r2SCAN+D4 gives C5H8O4Se2 (P1, no. 1) a calculated band gap of 3.1 eV.
r2SCAN gives Mg5Ag (P-62m, no. 189) (spin-unpolarized) a formation energy per atom of -0.1 eV atom⁻¹.